Computed values

1. (111) surface of iridium with 25% of its fcc hollows occupied by oxygen in a 2×2 superstructure, C atom (bonded to H, 2 C and Ir; one of 7 alike) of intact adsorbed (1,5-cyclooctadiene)(ethylcyclopentadienyl)iridium, 0.98 nm⁻² coverage: PBEsol ΔSCF on r2SCAN+rVV10 geometries (remark: its lab check passed, but had no case like this; the hole is probably overscreened in this small cell; a charge-transfer final state, so the main line may lie higher) C 1s BE (vs. E$_{F}$, one-point calibration to experiment) 284.66 eV
2. bare monoclinic HfO2(-111), C atom (in C12H10Co2O6; bonded to O and Co; one of 4 alike) of reacted dicobalt hexacarbonyl tert-butylacetylene (rearranged), coverage 0.76 per nm²: PBEsol ΔSCF on r2SCAN+rVV10 geometries (remark: its lab check passed, but had no case like this; other products may be lower; less sure, as electrons probably drifted into a level that the hole pulls down) binding energy E$_{b}$ of the carbon 1s level with respect to the vacuum level of the surface without adsorbates (calibrated to one measured line) 293.14 eV
3. Cu(100) (clean surface), C atom (in C5MoO5; bonded to O and Mo) of reacted Mo(CO)6 (split into C5MoO5 (on Cu) and CO (on Cu)), 0.99 nm⁻² coverage: r2SCAN ΔSCF on r2SCAN+rVV10 geometries (remark: its lab check passed, but had no case like this; other products may be lower; a charge-transfer final state, so the main line may lie higher) C 1s BE (vs. E$_{F}$, one-point calibration to experiment) 286.18 eV
4. Ru(0001) (clean surface), C atom (bonded to H, 2 C and Zr, and to Ru of the surface) of intact adsorbed ZrCp(NMe2)3, 0.99 nm⁻² coverage: RPBE ΔSCF on r2SCAN+rVV10 geometries (remark: its lab check passed, but had no case like this; partly dissociated, with a bond stretched by over 18%) C 1s BE (vs. E$_{F}$, one-point calibration to experiment) 284.49 eV
5. SiO$_{2}$ (amorphous, dried, strained and exposed Si, free OH: 1.4/nm²), C atom (bonded to 3 H and N; one of 4 alike) of intact adsorbed Zr(NEtMe)4, 0.69 nm⁻² coverage: PBEsol ΔSCF on r2SCAN+rVV10 geometries (remark: its lab check passed, but had no case like this; one small patch, and a learned potential made the glass; the surface is metastable, as it has a lower form; at best metastable, as a reacted form is lower) binding energy E$_{b}$ of the carbon 1s level with respect to the vacuum level of the surface without adsorbates (calibrated to one measured line) 291.03 eV
6. bare monoclinic-phase ZrO$_{2}$ ($\bar{1}$11) substrate, C atom (bonded to 3 H and N; C-N 1.46 Å) of intact adsorbed Zr(NMe2)4, 0.75 nm⁻² coverage: HSE06 ΔSCF on r2SCAN+rVV10 geometries (remark: its lab check passed, but had no case like this; at best metastable, as a reacted form is lower) binding energy E$_{b}$ of the carbon 1s level with respect to the vacuum level of the surface without adsorbates (calibrated to one measured line) 290.74 eV
7. Si(100)-(2×1) with the dangling bond of every dimer atom saturated by one Cl, C atom (in C4H11O3P; bonded to 3 H and C) of reacted BuPO3H2 (bonded to the surface, from which Cl came loose), 0.42 nm⁻² coverage: r2SCAN ΔSCF on r2SCAN+rVV10 geometries (remark: its lab check passed, but had no case like this; other products may be lower) binding energy E$_{b}$ of the carbon 1s level with respect to the vacuum level of the surface without adsorbates (calibrated to one measured line) 290.23 eV
8. TiN(100) (clean surface), C atom (in C9H24N3Zr; bonded to 3 H and N; one of 3 alike) of the adsorbed product of the step Zr(NEtMe)4 → Zr(NEtMe)3* + NEtMe*, 0.86 nm⁻² coverage: r2SCAN ΔSCF on r2SCAN+rVV10 geometries (remark: its lab check passed, but had no case like this; the product may have lower forms; the hole is probably overscreened in this small cell) C 1s BE (vs. E$_{F}$, one-point calibration to experiment) 286.71 eV
9. bare θ-TaN(0001), ending in Ta, C atom (in C2H5; bonded to 2 H and C, and to 3 Ta of the surface) of reacted EtSH (split into C2H5 (on Ta), S (on Ta) and H (on Ta)), 1.12 nm⁻² coverage: PBEsol ΔSCF on r2SCAN+rVV10 geometries (remark: its lab check passed, but had no case like this; the surface is metastable, as it has a lower form; other products may be lower) C 1s BE (vs. E$_{F}$, one-point calibration to experiment) 284.88 eV
10. Cu$_{2}$O(111) (clean surface), C atom (in C4H10Al; bonded to 3 H and C, and to Cu of the surface; one of 2 alike) of reacted AlEt3 (split into C4H10Al (on Cu and O) and C2H5O (with O from the slab, with no bond to the surface)), 0.81 nm⁻² coverage: PBEsol ΔSCF on r2SCAN+rVV10 geometries (remark: its lab check passed, but had no case like this; another termination may be more stable; the surface is metastable, as it has a lower form; other products may be lower) binding energy E$_{b}$ of the carbon 1s level with respect to the vacuum level of the surface without adsorbates (calibrated to one measured line) 290.25 eV